First-principles data

Crystal, Space group, Functional, Result
Mn3Pd2Ga, No. 12, r²SCAN, shear elastic modulus 31 GPa; modulus of elasticity in tension 85 GPa
Ti7MnC8, No. 225, r²SCAN, net magnetic moment μ 0.17 μB per atom
RbFeSiO4, No. 5, r²SCAN, E_f -2.32 eV per atom
FeGeTe3, No. 31, r2SCAN+rVV10, calculated bandgap 0.00 eV